DFT results

Crystal & Space group & System & Method & Result \\
\hline
Sr5Nb4O15 & P-3c1 & electrons & r²SCAN with spin–orbit coupling & Seebeck coefficient at 900 K (doping 1e+18 per cm³) -798 μV/K; Seebeck coefficient at 900 K (doping 1e+19 per cm³) -599 μV/K; Seebeck coefficient at 900 K (doping 1e+20 per cm³) -402 μV/K; Seebeck coefficient at 900 K (doping 1e+21 per cm³) -209 μV/K \\
Ir₂MgV & P4/mmm, No. 123 & - & r²SCAN with spin–orbit coupling & magnetic anisotropy constant 1.04 MJ/m³; magnetic anisotropy energy 0.37 meV per magnetic atom \\
Ti2MnPt2CuGa2 & P-4m2 & - & r²SCAN with spin–orbit coupling & orbital moments (spins along c, Mn) 0.037 μB; orbital moments (spins along a, Mn) 0.030 μB \\
K4B10O15(OH)4 & C2/c & Ge on B's site, site 8f at 0.04 0.34 0.83, in the growth that favours it most & r²SCAN with HSE06 band edges & formation energy with Fermi level at valence band top (charge +1) -1.80 eV \\